Simulation summary

| formula | symmetry | functional | compression modulus [GPa] |
|---|---|---|---|
| Cu₂Mg₆La | P4/mmm, #123 | r2SCAN | 49 |
| Y₆As₂PTe₃ | C2/m, #12 | r2SCAN+rVV10 | 76 |
| CuGdBaSe₃ | Cmcm, #63 | r2SCAN+rVV10 | 52 |
| LaPdZn3 | Cmcm | r2SCAN | 83 |
| HfGeSe4 | Cmc21 | r2SCAN+rVV10 | 32 |
| AuTiZrN | Cmcm, #63 | r2SCAN | 187 |
| VMn₂F₆ | P4₂/mnm, #136 | r2SCAN+U | 98 |
| AlIr₂Mg | P4/mmm, #123 | r2SCAN | 207 |
| Y₂MnO₈As | I4̄m2, #119 | r2SCAN+U | 137 |
| K3MnF6 | P21/c | r2SCAN+U | 40 |
| Zr₅Mg | P4/mmm, #123 | r2SCAN | 74 |
| SnAl₂FeO₆ | P1, #1 | r2SCAN+U | 202 |
| AuRhZr₂ | Amm2, #38 | r2SCAN | 156 |
| Mn₂MgF₆ | P4₂/mnm, #136 | r2SCAN+U | 98 |
| SrCaTi2O6 | Cmcm | r2SCAN | 189 |
| Ba5Pt2O9 | P321 | r2SCAN | 85 |
| Sc4CoNi3 | P4/mmm | r2SCAN | 112 |
| AlGa₅Mg | P4/mmm, #123 | r2SCAN | 61 |
| Rb₅CsBr₆ | C2/m, #12 | r2SCAN+rVV10 | 15 |
| FeZnMg₁₄O₁₆ | Pmmm, #47 | r2SCAN+U | 169 |
| Al₂Eu₃P₄ | C2/c, #15 | r2SCAN | 58 |
| Pt₂Pd₈Mn | C2/m, #12 | r2SCAN | 190 |
| Cu₄Rh₂Sr | I4/mmm, #139 | r2SCAN | 129 |
| Rh₆Mg₅Y | Cmmm, #65 | r2SCAN | 124 |
| Rh₅Fe₃ | Cmmm, #65 | r2SCAN | 221 |
| AlIrFeTi | F4̄3m, #216 | r2SCAN | 231 |
| GaPdIr₂Sc₄ | R3̄m, #166 | r2SCAN | 138 |
| ZnZrHf | I4mm, #107 | r2SCAN | 112 |
| Ag₂Sr | Imma, #74 | r2SCAN | 46 |
| Tl2Te3 | C2/c | r2SCAN+rVV10 | 26 |
| SrPt5Al2 | Immm | r2SCAN | 146 |
| ZnNb₂Ta | P4mm, #99 | r2SCAN | 169 |